Task: estimate the transition-state theory on rev-vdW-DF2//r2SCAN+rVV10 result for the reaction SiCl2(g) + H* → SiHCl2* (insertion in a surface bond) at a surface Si atom on strained Si0.5Ge0.5(001)-(2×1):H, lattice-matched in plane to Si (strain −2.0%) (surface cell area 2.36 nm²) (remark: not checked against measurements; one random arrangement of the alloy).
Answer: log10(k/s⁻¹) from the adsorbed state at 800 °C 9.1 and log10(k/s⁻¹) from the adsorbed state at 1000 °C 9.6

Q: What does transition-state theory on RPBE//r2SCAN+rVV10 give for the reaction O-Mg(C5H5)* + H2O → O-Mg(OH)* + CpH (co-reactant's ligand exchange; following O-H* + MgCp2 → O-Mg(C5H5)* + CpH; the grafted Mg is bonded to one O and one OH of the surface) on α-cristobalite SiO2(101) surface with a single-silanol density of 4.9 nm⁻² (surface cell area 1.63 nm²) (remark: r2SCAN+rVV10 missed its lab check on barriers; the products lie above the transition state)?
A: The log10(k/s⁻¹) from the adsorbed state at 400 °C is 10.4.

Task: estimate the transition-state theory on ωB97M-V//r2SCAN+rVV10 result for the reaction H* + H* → H2(g) (recombinative desorption; both atoms leave one Si atom) with both atoms from the first of two neighbouring top atoms that aren't dimerised (SiH-H and SiH-H) on Si(001)-(2×1):H at an in-plane strain of −1.5% (surface cell area 2.29 nm²) (remark: r2SCAN+rVV10 missed its lab check on barriers; a higher saddle may lie on the way).
Answer: log₁₀ of the first-order rate constant for barrier crossing at 400 °C, in s⁻¹ -1.1, log₁₀ of the first-order rate constant for barrier crossing at 600 °C, in s⁻¹ 2.6, log₁₀ of the first-order rate constant for barrier crossing at 800 °C, in s⁻¹ 5.0 and log₁₀ of the first-order rate constant for barrier crossing at 1000 °C, in s⁻¹ 6.6